Calculated properties

Task: estimate the r²SCAN with HSE06 band edges result for substitutional P on the Ga site in luzonite-type AlGa3As4 (atomically ordered alloy, growth limit most favourable to defect formation, phosphorus and gallium chemical potentials of -0.24 and -0.9 eV, respectively, measured from the elements) (remark: the defect may not keep this charge in a larger cell; not checked against measurements).
Answer: formation energy at the VBM for charge state -2 5.79 eV

Task: estimate the PBEsol + Landauer transport result for the Zn-decorated Σ9 (114)[1-10] symmetric tilt grain boundary in fcc Cu (replacing Cu, 0.92 solute atoms per nm²) (remark: the same calculation in r2SCAN missed its lab check on pure metals' clean boundaries; a lower structure may exist; may not be converged).
Answer: segregation-induced change in GB specific resistance -0.001 fΩ m², specific resistance 0.117 fΩ m², ⟨R⟩, average electron reflection probability 11.7 % and Landauer conductance per unit area 1.003 ×10¹⁵ S/m²

Q: What does RPBE-D3//r²SCAN+rVV10 give for CHF3 on a fluorinated bixbyite Y2O3(111) slab with 3.1 F in bridging sites per nm² (undissociated, 0.52 molecules/nm²) (remark: not checked against measurements)?
A: The ΔE_ads (negative means binding) is -0.41 eV.

Task: estimate the HSE06-D3(BJ)//r²SCAN+rVV10 result for the etch step (*O)3SiF + HF(g) → (*O)2SiF2 + *OH (HF breaking the Si-O back bond; biaxially strained by +4%) on α-cristobalite SiO2(101) with 4.9 single silanols per nm² (1.76 nm² cell) (remark: not checked against measurements).
Answer: adsorption energy ΔE_ads of the unreacted species (more negative = more strongly bound) -0.73 eV, energy of reaction (infinitely separated reactants to product) -0.23 eV and energy of reaction from isolated reactants to product at the most favorable site sampled -0.36 eV

Task: estimate the HSE06 on r²SCAN geometries result for an O atom (bonded to 3 In and 1 Ga; 3.63 Å from the defect) at an O vacancy (charge 0; the missing O was bonded to 2 In and 2 Ga; nearest metals Ga at 1.5 Å, Ga at 1.7 Å, In at 2.5 Å, In at 2.7 Å and In at 3.6 Å) in amorphous In-Ga-O with In:Ga = 3:1 (remark: such values missed their lab check; a learned potential made the glass).
Answer: ¹⁷O NMR quadrupolar coupling parameter C_Q -1.62 MHz

Task: estimate the harmonic transition-state theory on r²SCAN+rVV10//rev-vdW-DF2 result for the reaction MoO2Br2* + Si* → MoO2Br* + SiBr* on Mo/Si-terminated tetragonal MoSi2(110) (remark: the same calculation in rev-vdW-DF2 missed its lab check on barriers).
Answer: base-10 logarithm of the per-site forward rate constant in s⁻¹ at 200 °C and unit coverages 3.2, base-10 logarithm of the per-site forward rate constant in s⁻¹ at 300 °C and unit coverages 5.0, base-10 logarithm of the per-site forward rate constant in s⁻¹ at 400 °C and unit coverages 6.3 and log10 of the site-normalized backward rate constant in s⁻¹ at unit coverages, 300 °C 9.6

Q: What does r²SCAN+rVV10 give for the reaction Zn-O + NH3 → Zn-NH2 + H-O of one molecule with one Zn-O bond in vitreous ZnSnO3 (at one 2.1 Å bond picked as typical, with the attacked Zn bonded to 6 O, and the leaving O to 3 Zn and 1 Sn at angles of 89°, 107° and 148° to the bond, with the molecule beside it, before it reacts) (remark: a learned potential made the glass; other bonds change too)?
A: The Zn–O distance (attacked atom to leaving atom) is 2.55 Å, the d(Zn–N) between the attacked atom and the N from the molecule is 2.98 Å, the distance between the attacking molecule's nitrogen and the transferring hydrogen is 1.01 Å and the d(O_leaving–H_transferred) is 1.92 Å.

Q: What does hybrid DFT (HSE06) give for substitutional Be on the Ga site next to substitutional Fe on the Ga site in hexagonal GaN (charge 0, spin 3, about C1 symmetry, nucleus: Be with 3 N at 1.71 to 1.72 Å, part of the defect, 3.16 Å from the atom with the most spin) (remark: a state with opposed spins is lower; not HSE06's ground state)?
A: The isotropic part of the beryllium-9 hyperfine coupling tensor is -0.35 MHz, the ⁹Be anisotropic hyperfine parameter b (A∥ = a + 2b) is -0.25 MHz, the ⁹Be nuclear quadrupolar coupling constant CQ is 2.09 MHz, the nuclear quadrupole coupling asymmetry η is 0.02, the net spin within the atom's Voronoi cell is 0.020 electrons and the integrated s spin density inside the atomic PAW sphere is 0.001 electrons.

Q: What does PBEsol on HSE06 geometries give for substitutional F on the O site next to substitutional In on the Hf site in monoclinic HfO2 (P21/c) (charge state +1, total spin 1/2, O site with CN = 3 (avg. O–Hf 2.08 Å), point group ≈ C1)?
A: The N↑ − N↓ summed over all F atoms is 0.00 electrons, the N↑ − N↓ summed over all Hf atoms is -0.04 electrons, the N↑ − N↓ summed over all In atoms is 0.00 electrons and the N↑ − N↓ summed over all O atoms is 1.04 electrons.

Task: estimate the rev-vdW-DF2 result for an ordered monolayer of the amine C18H39N (R-NH2 → RNH2*, R = octadecyl) on bare CoSi2(111), ending in a Si-Co-Si trilayer (coverage 4.1 molecules nm⁻², 2 per surface cell) (remark: not checked against measurements).
Answer: work function of the unfunctionalized surface 5.32 eV

Q: What does DFT (PBEsol) give for wurtzite Al0.75Sc0.25N with 4.17% Zn and 4.17% Hf on the cation sublattice (0 GPa, one Al32Sc12Hf2Zn2N48 quasirandom supercell, spatially uniform +P to −P switching through P6_3/mmc) (remark: not checked against measurements)?
A: The energy barrier for polarization reversal is 69.0 meV per formula unit, the relative energy of the reversed state (initial state = 0, dopants not redistributed) is 9.0 meV per formula unit and the Psp (half the switching charge along c) is 111.5 μC/cm².

Task: estimate the HSE06 on r²SCAN geometries result for In_Ge at the 90° Shockley partial in Ge (Fd-3m) (Burgers vector 1/6⟨112⟩, line along ⟨110⟩, glide plane (111), core structure: glide set, with the double-period reconstruction, one defect per 16.1 Å of line) (remark: the same calculation in r2SCAN missed its lab check in Si; an electronic state is unsure).
Answer: binding energy to the dislocation (positive = attractive) at a Fermi level 0.04 eV above the VBM 0.63 eV and binding energy to the dislocation (positive = attractive) at a Fermi level 0.61 eV above the VBM 0.63 eV

Task: estimate the RPBE//rev-vdW-DF2 result for the reaction CH2NH* → CHNH* + H* on Al/Ru-terminated RuAl(110).
Answer: activation barrier relative to the adsorbed reactant 0.04 eV and transition-state level on the energy profile, with the gas-phase reactant as zero -1.00 eV

Task: estimate the optB88-vdW//rev-vdW-DF2 result for Ru(acac)3 on Ru(10-15) with 5.9 preadsorbed Si atoms per nm² (1.69 nm² cell, acac: acetylacetonate) (remark: the same calculation in rev-vdW-DF2 missed its lab check on clean surfaces).
Answer: binding energy to the surface (negative if bound) -2.00 eV

Task: estimate the rev-vdW-DF2 result for HCOO adsorbed on Mo(110) precovered with 7.1 CO per nm² (1.12 nm² cell).
Answer: adsorbate net charge from Bader charge analysis -0.60 e, ΔΦ_ads -0.58 eV and highest harmonic vibrational frequency of the adsorbate 3014 cm^-1

Q: What does HSE06-D3(BJ)//r²SCAN+rVV10 give for the etch step (*N)2SiF2 + HF(g) + HF(g) → (*N)SiF3 + *NH + HF(g) (HF breaking the Si-N back bond, with a second HF as the proton's relay; once the site has reacted with 1 HF) on amorphous Si3N4 with 4.3 NH2 and 4.3 NH per nm² (at the Si that starts bonded to F at 1.59, F at 1.61, N at 1.73 and N at 1.75 Å, whose 1.73 Å bond breaks, 1.16 nm² cell) (remark: not checked against measurements; one patch of a glass that a learned potential made; one site of one small amorphous model; the surface is metastable, as it has a lower form)?
A: The reaction energy from separated reactants to separated products at the most favorable site found is -1.26 eV.

Q: What does DFT (r2SCAN) give for a Si dangling bond (backed by two Si and one O) near the interface of HfSiO4 on Si(001) (0.7 Å into the Si from interface 1, the upper (001) face of Si against HfSiO4, total charge +1, reaction: Si-H + H in a bond of the channel → bare Si + H2) (remark: one path at one site in one model; the same calculation in HSE06 missed its lab check)?
A: The energy at the top of the reaction barrier, taking an isolated uncharged dangling bond plus free H2 plus a hole at the silicon valence-band top as zero is 0.64 eV and the product-state energy referenced to the neutral dangling bond alone, gaseous H2 and a hole at the valence band edge of Si is -0.01 eV.

Q: What does r²SCAN on r²SCAN+rVV10 geometries give for a C atom (in C6H18N3Ti; bonded to 3 H and N; one of 6 alike) of the adsorbed product of the step Ti(NMe2)4 → Ti(NMe2)3* + NMe2* on clean (110)-oriented GaAs surface (at a coverage of 0.74/nm²) (remark: the product may have lower forms)?
A: The Bader charge on C in the ground state is 0.26 e, the Bader charge on C in the core-hole state, including the charge of the hole is -0.80 e, the adsorbate Bader electron gain in the core-hole state (overstates charge transfer) is 0.23 and the max–min spread in initial-state C 1s chemical shifts among like atoms is 0.54 eV.

Q: What does ωB97X-D3(BJ) give for the gas-phase ligand exchange PtH(CH3)(CO)2 + AlH3 → PtH2(CO)2 + AlH2(CH3)?
A: The internuclear separation of the reacting Pt–C bond in the first reactant is 2.09 Å, the MBO of the reacting Pt–C bond in reactant 1 is 0.86, the atomic charge of Pt in the first reactant from Hirshfeld population analysis is 0.19 e, the R_Al–H (reacting bond in reactant 2) is 1.59 Å, the Al–H Mayer bond order in the second reactant (reacting bond) is 0.95 and the charge on the aluminum centre in the second reactant by Hirshfeld partitioning is 0.49 e.

Task: estimate the optB86b-vdW on r²SCAN geometries result for vacancy-mediated Ca diffusion in Zr (P63/mmc) (substituting for Zr, as a complex with a vacant Zr site) (remark: the same calculation in r2SCAN missed its lab check on differences between solutes).
Answer: intrinsic diffusion activation energy (equilibrium vacancies) 2.63 eV and diffusion activation energy at constant vacancy concentration 0.47 eV

Task: estimate the r²SCAN+rVV10 result for a surface Rh atom (bonded to 9 Rh, and to Si of the adsorbate; 0.1 Å above the adsorbate-free surface's top heavy atom) beside the adsorbed product of the step SiMe3(NMe2) → SiMe3* + NMe2* on bare Rh(111) (coverage 1.01 per nm²) (remark: the product may have lower forms).
Answer: d_min(Rh–Rh) 2.67 Å, longest Rh–Rh bond 2.72 Å and rhodium–silicon bond distance to the adsorbate 2.34 Å

Task: estimate the DFT (PBEsol) result for (Al_Mg)_2(Li_Mg)_2 in rock-salt MgO, 16-f.u. cell (lowest-energy arrangement found, stress-free, space group P4/mmm, pseudocubic axes with a ≤ b ≤ c, single domain at 0 K, clamped strain) (remark: not checked against measurements; r2SCAN+rVV10 misses the rise in permittivity seen in real (Be,Mg)O films).
Answer: large-signal εr (E ∥ a, ±1 MV/cm) 17.1, electric-field-induced polarisation in the a direction at 1 MV/cm 1.43 μC/cm² and ESD at 1 MV/cm along a 0.71 J/cm³

Q: What does DFT (r2SCAN) give for substitutional S on the C site next to substitutional S on the C site in 4H-SiC (4H polytype, charge 0, on the C site with 4 Si at 1.89 Å and the C site with 4 Si at 1.88 to 1.90 Å, atom: Si with 2 C at 1.81 Å, 2 S at 2.12 to 2.54 Å and 2 Si at 2.43 to 2.44 Å, 2.1 Å from the defect)?
A: The ground-state Bader charge of Si is 1.91 e and the Bader charge difference Δq of Si (defective minus pristine crystal) is -0.82 e.

Q: What does DFT (r2SCAN) give for the (210) face of Ir (Fm-3m) (slab thickness 15.5 Å, relaxed 1×1 surface cell, interlayer spacing at the cut 0.86 Å, Ir at a depth of 1.48 Å from the outermost atom)?
A: The outward displacement from the ideal bulk position is 0.06 Å, the lateral displacement relative to the bulk-terminated position is 0.03 Å, the QTAIM atomic charge is 0.02 e and the shortest Ir-Ir interatomic distance is 2.583 Å.

Task: estimate the r²SCAN+rVV10 result for wurtzite AlN with 16.7% Mg and 16.7% Si on the cation sublattice (ε = +3% (biaxial), (0001) film, Al32Mg8Si8N48 SQS supercell, collective wurtzite-to-wurtzite inversion via the layered-hexagonal geometry) (remark: not checked against measurements).
Answer: energy barrier for polarization reversal 236.3 meV per formula unit, relative energy of the reversed state (initial state = 0, dopants not redistributed) 1.2 meV per formula unit and Psp (half the switching charge along c) 120.4 μC/cm²

Q: What does HSE06 on r²SCAN geometries give for an O atom (bonded to 1 In and 3 Zn at 1.95 to 2.13 Å) in amorphous In-Ga-Zn oxide (In:Ga:Zn = 2:1:3) (defect-free, quenched sample 6) (remark: such values missed their lab check; a learned potential made the glass)?
A: The ¹⁷O NMR quadrupolar coupling parameter C_Q is 2.67 MHz.

Q: What does DFT (r2SCAN) give for substitutional C on the O site next to substitutional Ga on the Hf site in ZrHfO4 (Pc) (polar orthorhombic phase, Hf and Zr in alternate (001) planes, charge +3, at a 3-fold site of O, C1 symmetry, local vibrational mode: the highest of 4) (remark: its lab check passed, but had no case like this; the structure may be metastable in r2SCAN)?
A: The ¹²C→¹³C isotope shift of the harmonic frequency for the defect's C atom is -33.6 cm^-1.

Task: estimate the r²SCAN ΔSCF result for a Zn atom (with a share of the trapped electrons; neighbours O at 1.99, 2.02 and 2.26 Å; nearest metal Ga at 2.41 Å; 2.09 Å from the defect) at an O vacancy (charge 0; the missing O was bonded to 2 Ga and 2 Zn; nearest metals Zn at 2.1 Å, Ga at 2.2 Å, Ga at 2.2 Å, Zn at 2.3 Å and Ga at 3.5 Å) in amorphous Ga-Zn oxide (Ga:Zn = 2:1) (remark: not checked against measurements; a learned potential made the glass).
Answer: zinc 2p core-level binding energy minus its mean value in the film without defects 0.03 eV

Q: What does RPBE on rescaled r²SCAN geometries give for interstitial He diffusion in IrSi (Pnma) (He kicks out Si and takes its lattice site en route) (remark: not checked against measurements; the barrier within one plane is at rougher settings; one hop wasn't confirmed by a DFT saddle, so a barrier may be higher)?
A: The diffusion barrier in the (001) plane without zero-point correction is 1.28 eV and the diffusion barrier in the (001) plane with r2SCAN zero-point correction is 1.24 eV.

Q: What does DD-PBE0 on HSE06 geometries give for substitutional La on the Al site next to an O interstitial in alpha-Al2O3 (charge -1, spin 1/2, about C1 symmetry, nucleus: Al with 7 O at 1.84 to 2.12 Å, 1.85 Å from the atom with the most spin) (remark: this charge is never the stable one)?
A: The ²⁷Al CQ is 3.25 MHz and the net spin within the atom's Voronoi cell is -0.008 electrons.

Q: What does rev-vdW-DF2 give for the Al(N(CH3)2)3Cl surface species on the Al-terminated (10-11) facet of Ni2Al3?
A: The shortest Al(adsorbate)–Al(surface) bond length is 3.15 Å, the smallest bond length between N of the adsorbate and Al of the surface is 2.08 Å, the maximum Al-N bond length within the adsorbate is 1.97 Å, the maximum C-N bond length within the adsorbate is 1.50 Å and the Al–Cl bond distance in the adsorbate is 2.17 Å.

Q: What does HSE06 on r²SCAN+rVV10 geometries give for 2H-WS2 (P63/mmc) with 6.25% of the S atoms replaced by F (2.3×10²¹ cm⁻³) (bulk layered material, dopants in the neutral charge state, periodically repeated, pristine-host r2SCAN+rVV10 cell, Cs (m) point symmetry at the dopant site, without SOC) (remark: not checked against measurements; another form is close in energy, and other methods may prefer it)?
A: The fluorine character of the conduction band edge is 2.0 % and the difference in conduction band edge energy between spin channels (minority minus majority) is -0.042 eV.